DFT results

| Compound | Symmetry | Case | Theory | Remark | Result |
|---|---|---|---|---|---|
| fergusonite LaNbO4 | C2/c | Mo substituting for La, 1 in 4 | DFT-HSE06 | - | calculated gap between filled and empty levels 2.650 eV; net spin moment of the cell 3 μB |
| tetragonal Co1 Ru1 Si2 Y2 | P-4m2 | neutral Si_{Co}, 24-atom supercell | DFT-PBEsol | - | density of states within about 0.4 eV of the Fermi level 0.668 states/eV per atom |
| gamma-trititanium pentoxide | - | W_{Ti} (site 1 of 2), 16.7% W doping | DFT-HSE06 | doubtful: a missing or small moment may come from starting with too little spin, or none | density of states within about 0.4 eV of the Fermi level 0.085 states/eV per atom |
| tetragonal Ba1 Cu2 O2 | I41/amd | - | DFT-HSE06 | - | median energy of the optical transitions 6.498 eV |
| hexagonal Al3 Co1 Sc2 | P63/mmc | neutral Co_{Sc}, 36-atom supercell | DFT-PBEsol | doubtful | net spin moment of the cell 1.43 μB |
| tetragonal europium dicarbide(100) | I4/mmm | 5.7 Å thick layer | DFT-r2SCAN | - | magnetic moment 2.3 μB per atom |
| monoclinic Co2 Cs4 F2 S1 Se3 | Cm | - | DFT-PBEsol | - | volume 23 Å³ per atom |
| Y3RhGa3Sn2 | P-62m | (10-10) surface, 12.4 Å film | r2SCAN+SOC | - | density of states within about 0.2 eV of the Fermi level 0.439 states/eV per atom |